First-principles data

Crystal  Symmetry  Functional  Result
Ag5AuF4  Cm  r2SCAN meta-GGA  C46 0.7 GPa
orthorhombic magnesium bismuth antimonide Mg5BiSb2  Immm, orthorhombic  r2SCAN+rVV10  interband imaginary permittivity ε″ at 0.5 eV 21; interband imaginary permittivity ε″ at 0.75 eV 13; interband imaginary permittivity ε″ at 1 eV 13; interband imaginary permittivity ε″ at 1.25 eV 14; interband imaginary permittivity ε″ at 1.5 eV 17; interband imaginary permittivity ε″ at 2 eV 15